spin-polarized r2SCAN+rVV10 on geometries relaxed without spin run on ferroelectric t-PbTiO3(001) (P4mm) between (001)-oriented palladium plates with no voltage across them, 16 cation planes thick, ending in TiO2 below and PbO above, fcc Pd strained to fit the film, abrupt single-domain model, polarized toward the top interface (remark: the same calculation in HSE06 missed its lab check) finished: electron barrier height for polarization directed away from the interface = 1.20 eV, conduction-band offset from the electrode Fermi level (P toward the interface) = 0.65 eV, hole barrier Φ_h at the interface with negative bound polarization charge = 0.82 eV, φ_Bp at the interface where P points from the film into the electrode = 1.37 eV
optB88-vdW//rev-vdW-DF2 run on CH3C(CH)CH(ads) → CH3C(C)CH(ads) + H(ads) on Si-terminated Mo3Si(110) (remark: the same calculation in rev-vdW-DF2 missed its lab check) finished: intrinsic activation energy of the surface step, from the adsorbed reactant = 0.79 eV